Q: What does DFT-r2SCAN give for Ba8Ag2P in C2/m?
A: The total magnetic moment per atom is 0.0 μB per atom.